First-principles data

Compound, Space group, Case, Functional, Work function [eV]
VMnGa(110) surface, I4mm, 12.6-Å-thick slab, r2SCAN, 4.72
Ti5Ru3(110) surface, P4/mmm, 6.5-Å-thick slab, LDA, 4.13
Au3CuIn2Sn6(10-10) surface, P-3m1, 11.4-Å-thick slab, rev-vdW-DF2, 4.28
TiNbWAl(110) surface, P4mm, 9.2-Å-thick slab, r2SCAN, 4.68